DFT results

According to r²SCAN+rVV10, Co2As in I4/mmm has a theoretical band gap of 0.0 eV.

According to r²SCAN+rVV10, Ni4AgPdSn8 in C2/m (-3% biaxial strain in the (001) plane, other dimensions held) has a theoretical band gap of 0.0 eV.

According to WC, A15 trichromium silicide ((001) biaxial strain, ε = +3%) has a D(E) averaged from about 0.2 eV below to about 0.2 eV above E_F of 0.718 states/eV per atom.

At the r2SCAN level, cadmium cyanamide in R-3m, rhombohedral shows a compression modulus of 99 GPa.

According to SevenNet-0 (machine-learned potential), Pt4ScEu3 in P4/mmm, tetragonal has an E_form of -1.0 eV/atom.

At the DD-RSH-CAM level, BiMgRaH in P3m1, trigonal shows a theoretical band gap of 1.9 eV.

At the HSE06 level, barium magnesium tungstate in P4/mmm, tetragonal (33% unlike-species pairs, P4/mmm ordering) (remark: doubtful: it includes the strain energy of another functional's geometry) shows an energy relative to the Fm-3m ordering of 206.3 meV atom⁻¹.

At the r2SCAN level, CrMo2W2C5 in Amm2, orthorhombic ((001) biaxial strain, ε = -3%) (remark: doubtful) shows an E_strained − E_unstrained of 50.36 meV atom⁻¹.

At the PBEsol level, Y5P4S in Immm, orthorhombic shows an E_form of -1.8 eV/atom.

According to r²SCAN+D3(BJ), C8H6Br4 in P-1 has a theoretical band gap of 3.2 eV.

According to HSE06, ordered LiIn0.5Al0.5Se0.75S1.25 in P1, triclinic has a theoretical band gap of 3.7 eV.

At the vdW-DF2 level, ordered In0.8Al0.2P0.6Sb0.2As0.2 in Cm, monoclinic (67% unlike-species pairs, P1 ordering) (remark: doubtful: it includes the strain energy of another functional's geometry) shows an E_form of -0.2 eV/atom.

At the PET-OMAD-S+D3(BJ) (machine-learned potential) level, In7N2PAs4 in Imm2, orthorhombic shows a Hill shear modulus of 29.09 GPa, a VRH-averaged elastic modulus E of 77.47 GPa, a Poisson's ratio (Hill) of 0.332, a H_V (empirical estimate) of 4.393 GPa, a polycrystalline longitudinal sound velocity of 4.383 km s⁻¹ and a v_t (polycrystal) of 2.200 km s⁻¹.

At the r2SCAN level, TaNbN in Cm (-1.5% biaxial strain in the (001) plane) shows a D(E) averaged from about 0.2 eV below to about 0.2 eV above E_F of 0.349 states/eV per atom and an average in-plane stress (tensile positive) of -7.231 GPa.

At the HSE06 level, ordered CuIn0.5Al0.5S1.5Te0.25Se0.25 in P1, triclinic (under 0.5 GPa) shows a lattice parameter a of 6.746 angstrom, a lattice parameter b of 6.809 angstrom, a unit-cell edge length c of 7.854 angstrom, a density ρ of 4.559 g/cm³, an average nearest-neighbor distance of 2.338 angstrom and a minimum first-shell distance around S of 2.265 angstrom.

According to LDA, ordered GaP0.4As0.2Sb0.4 in I-4m2, tetragonal has a theoretical direct gap E_g,dir of 0.224 eV.

At the LDA level, CrPt5P in P4/mmm (spins parallel) shows a D(E) averaged from about 0.4 eV below to about 0.4 eV above E_F of 0.736 states/eV per atom, a spin polarisation of the electronic states near the Fermi level of 72.27 % and a highest spin magnetic moment among all atomic sites of 2.833 μB.

At the HSE06 level, TiIn2CoO6 in R3, rhombohedral shows a theoretical band gap of 3.0 eV.

At the SevenNet-0 (machine-learned potential) level, InGa4Al2As7 in R3m shows a V/N of 24 Å³/atom.

According to r2SCAN, Ni2Pd3 in C2/c, monoclinic (spin polarization neglected) has a D(E) averaged from about 0.2 eV below to about 0.2 eV above E_F of 2.549 states/eV per atom and a relative energy E_rel (FM-initialized state taken as zero) of 245.9 meV per Ni atom.

According to HSE06, InRhCa in Pnma, orthorhombic has a V/N of 22 Å³/atom.

At the PBEsol level, Ga2Cu2Y in P4/nmm, tetragonal shows a lattice parameter a of 4.072 angstrom, a unit-cell edge length c of 9.945 angstrom, a density ρ of 7.157 g/cm³ and an average nearest-neighbor distance of 2.530 angstrom.

According to PET-OMat-S (machine-learned potential), IrTi6S2 in P-62m, hexagonal has an E_form of -0.8 eV/atom.

According to PBEsol, SnNiAu2 in P4/mmm, tetragonal has a softest optical mode frequency at q = 0 (negative if unstable) of 51.36 cm^-1.

According to PBEsol, Fe5Si in P-62m, hexagonal ((0001) biaxial strain, ε_∥ = +1%, ε_⊥ = 0) has a D(E) averaged from about 0.2 eV below to about 0.2 eV above E_F of 1.166 states/eV per atom, a spin polarisation of the electronic states near the Fermi level of 18.60 %, a highest spin magnetic moment among all atomic sites of 0.990 μB, a magnetocrystalline anisotropy per atom (positive favours an easy axis over an easy plane) of -0.002 meV atom⁻¹, a uniaxial magnetocrystalline anisotropy constant K_u (positive for easy axis) of -0.033 MJ/m³ and a local orbital moment on the most magnetic species of 0.025 μB.

According to PBEsol, Zr2MoSi2 in C2/m has a softest optical mode frequency at q = 0 (negative if unstable) of 110.6 cm^-1.

At the PBEsol level, a sheet of AgF shows an electron work function of 7.4 eV.

According to LDA, RbCN in Pmmn, orthorhombic (remark: without LO-TO splitting) has a highest Γ-point phonon frequency of 2124 cm^-1.

At the SevenNet-0 (machine-learned potential) level, Pd8Sn3 in C2/m (remark: doubtful: it relaxed to a cell whose proportions differ from the given one's by over 8%) shows a compression modulus of 139 GPa.

According to PBEsol+DMFT, Co4NiPt4Cu in Cm (at 6 GPa) has a maximum PM-phase persistent d-shell moment of 1.273 μB, a highest instantaneous on-site magnetic moment of the d electrons of 1.773 μB and a quasiparticle mass enhancement factor m*/m_b of 2.547.

According to BLYP, Cd3SbBr3 in Pm, monoclinic has a compression modulus of 12 GPa.

According to optB88-vdW, AlPdLa in P-6m2, hexagonal has a D(E) averaged from about 0.2 eV below to about 0.2 eV above E_F of 0.878 states/eV per atom and an average v_F of 4.175 10⁵ m/s.